Calculated properties

ZrWMoS6 (Cm), sheet, 1 layer by r²SCAN+D3(BJ) => heat of formation -1.08 eV/atom
Nb3MoCo8 (P3m1, trigonal) by PET-OMat-S (machine-learned potential) => heat of formation -0.10 eV/atom
PtTeSe4 (C2/m, monoclinic) by LDA (remark: doubtful: it includes the strain energy of another functional's geometry) => heat of formation -0.11 eV/atom
Nb2WMoC4 (P3m1, trigonal) by HSE06 (remark: doubtful: it includes the strain energy of another functional's geometry) => heat of formation -0.19 eV/atom
Sc2CuAgO4 (C2/m, monoclinic) by r2SCAN => heat of formation -2.56 eV/atom
AuCu2SiS4 (I-42m, tetragonal) by PBEsol => heat of formation -0.37 eV/atom
Sr2HfSe4 (P21/m, monoclinic) by HSE06 => heat of formation -1.84 eV/atom
Nb2VC2 (P4/mbm, tetragonal) by HSE06 => heat of formation -0.45 eV/atom